{"formula": "LiCeSbO", "sg": "P4/nmm", "xc": "r2SCAN", "average atomic basin volume of lithium from Bader analysis [Å^3]": 3.9, "average atomic basin volume of cerium from Bader analysis [Å^3]": 18.8, "average atomic basin volume of antimony from Bader analysis [Å^3]": 46.5, "average atomic basin volume of oxygen from Bader analysis [Å^3]": 12.5}
{"formula": "cubic GdRhTe", "sg": "F-43m", "xc": "r2SCAN", "average atomic basin volume of gadolinium from Bader analysis [Å^3]": 17.8, "average atomic basin volume of rhodium from Bader analysis [Å^3]": 21.5, "average atomic basin volume of tellurium from Bader analysis [Å^3]": 30.7}
{"formula": "tetragonal Ca5Cu2In", "sg": "I4/mcm", "xc": "r2SCAN", "average atomic basin volume of calcium from Bader analysis [Å^3]": 17.7, "average atomic basin volume of copper from Bader analysis [Å^3]": 37.2, "average atomic basin volume of indium from Bader analysis [Å^3]": 67.0}
{"formula": "orthorhombic La4CoInTe", "sg": "Cmcm", "xc": "r2SCAN", "average atomic basin volume of lanthanum from Bader analysis [Å^3]": 26.6, "average atomic basin volume of cobalt from Bader analysis [Å^3]": 20.4, "average atomic basin volume of indium from Bader analysis [Å^3]": 48.9, "average atomic basin volume of tellurium from Bader analysis [Å^3]": 46.0}
{"formula": "rhombohedral Ag2GaAl", "sg": "R3m", "xc": "r2SCAN", "average atomic basin volume of silver from Bader analysis [Å^3]": 18.8, "average atomic basin volume of gallium from Bader analysis [Å^3]": 16.5, "average atomic basin volume of aluminum from Bader analysis [Å^3]": 12.7}
{"formula": "rhombohedral Ti4CrC5", "sg": "R-3m", "xc": "r2SCAN", "average atomic basin volume of titanium from Bader analysis [Å^3]": 7.7, "average atomic basin volume of chromium from Bader analysis [Å^3]": 7.9, "average atomic basin volume of carbon from Bader analysis [Å^3]": 11.9}
{"formula": "hexagonal Tl3OBr", "sg": "P63/mmc", "xc": "r2SCAN+rVV10", "average atomic basin volume of thallium from Bader analysis [Å^3]": 28.1, "average atomic basin volume of oxygen from Bader analysis [Å^3]": 13.2, "average atomic basin volume of bromine from Bader analysis [Å^3]": 35.1}
{"formula": "SrMoF5", "sg": "C2/c", "xc": "r2SCAN+U", "average atomic basin volume of strontium from Bader analysis [Å^3]": 17.1, "average atomic basin volume of molybdenum from Bader analysis [Å^3]": 13.3, "average atomic basin volume of fluorine from Bader analysis [Å^3]": 17.2}
{"formula": "Ca2Au6Zn3", "sg": "R-3c", "xc": "r2SCAN", "average atomic basin volume of calcium from Bader analysis [Å^3]": 14.0, "average atomic basin volume of gold from Bader analysis [Å^3]": 24.6, "average atomic basin volume of zinc from Bader analysis [Å^3]": 13.2}
{"formula": "monoclinic AgFe(SeO4)2", "sg": "C2/m", "xc": "r2SCAN+U", "average atomic basin volume of silver from Bader analysis [Å^3]": 19.4, "average atomic basin volume of iron from Bader analysis [Å^3]": 7.5, "average atomic basin volume of selenium from Bader analysis [Å^3]": 8.4, "average atomic basin volume of oxygen from Bader analysis [Å^3]": 14.9}
{"formula": "monoclinic Sr3RhGa3", "sg": "C2/m", "xc": "r2SCAN", "average atomic basin volume of strontium from Bader analysis [Å^3]": 22.1, "average atomic basin volume of rhodium from Bader analysis [Å^3]": 27.1, "average atomic basin volume of gallium from Bader analysis [Å^3]": 31.9}
{"formula": "monoclinic Tl3Pb2UTe6", "sg": "C2/m", "xc": "r2SCAN+rVV10", "average atomic basin volume of thallium from Bader analysis [Å^3]": 32.1, "average atomic basin volume of lead from Bader analysis [Å^3]": 27.7, "average atomic basin volume of uranium from Bader analysis [Å^3]": 22.5, "average atomic basin volume of tellurium from Bader analysis [Å^3]": 41.5}
{"formula": "monoclinic Tl3PaV2Se6", "sg": "C2/m", "xc": "r2SCAN+rVV10", "average atomic basin volume of thallium from Bader analysis [Å^3]": 28.6, "average atomic basin volume of protactinium from Bader analysis [Å^3]": 19.9, "average atomic basin volume of vanadium from Bader analysis [Å^3]": 12.2, "average atomic basin volume of selenium from Bader analysis [Å^3]": 28.8}
{"formula": "orthorhombic HgZn3O4", "sg": "Pmn21", "xc": "r2SCAN", "average atomic basin volume of mercury from Bader analysis [Å^3]": 20.3, "average atomic basin volume of zinc from Bader analysis [Å^3]": 10.6, "average atomic basin volume of oxygen from Bader analysis [Å^3]": 13.1}
{"formula": "orthorhombic CaAg2ZrF8", "sg": "Pmmm", "xc": "r2SCAN", "average atomic basin volume of silver from Bader analysis [Å^3]": 19.4, "average atomic basin volume of calcium from Bader analysis [Å^3]": 11.6, "average atomic basin volume of zirconium from Bader analysis [Å^3]": 9.7, "average atomic basin volume of fluorine from Bader analysis [Å^3]": 13.3}
{"formula": "orthorhombic Co4Pt", "sg": "Imma", "xc": "r2SCAN", "average atomic basin volume of cobalt from Bader analysis [Å^3]": 10.4, "average atomic basin volume of platinum from Bader analysis [Å^3]": 17.6}
{"formula": "tetragonal SrIn2Ga", "sg": "P4/nmm", "xc": "r2SCAN", "average atomic basin volume of strontium from Bader analysis [Å^3]": 21.0, "average atomic basin volume of indium from Bader analysis [Å^3]": 31.4, "average atomic basin volume of gallium from Bader analysis [Å^3]": 26.7}
{"formula": "tetragonal CaLaCo4B4", "sg": "P4/mmm", "xc": "r2SCAN", "average atomic basin volume of calcium from Bader analysis [Å^3]": 12.9, "average atomic basin volume of lanthanum from Bader analysis [Å^3]": 20.4, "average atomic basin volume of cobalt from Bader analysis [Å^3]": 11.8, "average atomic basin volume of boron from Bader analysis [Å^3]": 11.8}
{"formula": "monoclinic BaPd3P2", "sg": "C2/m", "xc": "r2SCAN", "average atomic basin volume of barium from Bader analysis [Å^3]": 25.9, "average atomic basin volume of palladium from Bader analysis [Å^3]": 17.5, "average atomic basin volume of phosphorus from Bader analysis [Å^3]": 19.6}
{"formula": "C13H16N4OS", "sg": "P-1", "xc": "r2SCAN+rVV10", "average atomic basin volume of carbon from Bader analysis [Å^3]": 9.6, "average atomic basin volume of hydrogen from Bader analysis [Å^3]": 5.9, "average atomic basin volume of oxygen from Bader analysis [Å^3]": 17.4, "average atomic basin volume of nitrogen from Bader analysis [Å^3]": 13.1, "average atomic basin volume of sulfur from Bader analysis [Å^3]": 33.7}
{"formula": "cubic Mg3B7O13Cl", "sg": "F-43c", "xc": "r2SCAN", "average atomic basin volume of magnesium from Bader analysis [Å^3]": 5.4, "average atomic basin volume of boron from Bader analysis [Å^3]": 1.1, "average atomic basin volume of oxygen from Bader analysis [Å^3]": 12.5, "average atomic basin volume of chlorine from Bader analysis [Å^3]": 32.5}
{"formula": "tetragonal LiAgHgI4", "sg": "I-4", "xc": "r2SCAN+rVV10", "average atomic basin volume of lithium from Bader analysis [Å^3]": 4.1, "average atomic basin volume of silver from Bader analysis [Å^3]": 25.4, "average atomic basin volume of mercury from Bader analysis [Å^3]": 28.1, "average atomic basin volume of iodine from Bader analysis [Å^3]": 48.3}
{"formula": "monoclinic LiVCl3", "sg": "C2/m", "xc": "r2SCAN+U", "average atomic basin volume of lithium from Bader analysis [Å^3]": 3.7, "average atomic basin volume of vanadium from Bader analysis [Å^3]": 11.5, "average atomic basin volume of chlorine from Bader analysis [Å^3]": 30.3}
{"formula": "Sr2Ag3Sn", "sg": "Pmc21", "xc": "r2SCAN", "average atomic basin volume of strontium from Bader analysis [Å^3]": 20.6, "average atomic basin volume of silver from Bader analysis [Å^3]": 28.4, "average atomic basin volume of tin from Bader analysis [Å^3]": 33.3}